Simulation summary

- Ru2TaHf3 (P4/mmm, tetragonal), neutral Ru-on-Ta antisite defect, 24-atom supercell, referenced to the pure elements: PBEsol defect formation energy -0.74 eV
- Sn4NiIr (P4/mmm, tetragonal), (101) surface, slab thickness = 14.5 Å: vdW-DF-C09 density of states within about 0.2 eV of the Fermi energy 0.341 states/eV per atom
- MoHf2Ti2C5 (R-3m, rhombohedral): r2SCAN unit cell dimension a 3.151 Å, cell parameter along the c axis 38.64 Å
- TiAg2MgS4 (I-4, tetragonal), (100) surface, slab thickness = 14.1 Å: PET-OMAD-S (machine-learned potential) γ_surf 0.48 J/m²
- CdPb3S2Se2 (R-3m, rhombohedral), (11-20) surface, slab thickness = 4.2 Å: r2SCAN γ_surf 0.20 J/m²
- Zn2CuPd (P4/mmm, tetragonal): r2SCAN unit cell dimension a 3.863 Å, cell parameter along the c axis 3.560 Å
- CdZn5SeTe5 (P3m1), neutral Se-on-Te antisite (site 3 of 5), 36-atom cell, from the pure elements: r2SCAN defect formation energy -0.41 eV
- AuMgCa2 (P4/mmm, tetragonal), (110) surface, slab thickness = 5.1 Å: sX-LDA calculated band-gap energy 0.00 eV
- MnTiS4 (P2/m, monoclinic): PBEsol+DMFT long-time d-shell moment in the paramagnet (maximum over sites) 2.931 μ_B, max. d-shell μ_inst 3.199 μ_B
- AgKF5, (100) slab, slab thickness of about 13 Å, indexed in the ordered cell, F atoms nearest the surface replaced with Cl: HISS work function Φ 9.04 eV
- TiN3Cl3 (P-1, triclinic), I at the Cl position (site 2 of 3), 1 out of 12: optB86b-vdW (remark: doubtful: it includes the strain energy of another functional's geometry) substitutional energy 0.94 eV
- ordered GeSe0.25Te0.75 (Cm, monoclinic): HSE06 calculated largest eigenvalue gap in the neighborhood of the Fermi level 0.699 eV, calculated HOMO-LUMO energy gap ΔE_HL 0.699 eV